Calculated properties

| Crystal | Space group | Case | Theory | Remark | Result |
|---|---|---|---|---|---|
| Pb2MgF6 | I4/mmm | - | SevenNet-0 (machine-learned potential) | - | E_form -2.71 eV/atom |
| Li3Ga2 | R-3m | - | GGA-PBEsol | - | DOS near E_F (about ±0.2 eV) 0.180 states/eV per atom |
| In4P2AsSb | No. 25 | under uniaxial strain of +2.25% in the [010] direction | r2SCAN+rVV10 | - | energy relative to the unstrained structure 3.339 meV/atom; axial stress under uniaxial loading (tensile positive) 1.696 GPa |
| Bi2FeAlO6 | R3 | +1% biaxial strain in the (0001) plane | GGA-PBEsol | not the ground state; doubtful: two programs disagree under PBEsol | average electron effective mass 4.91 m0 |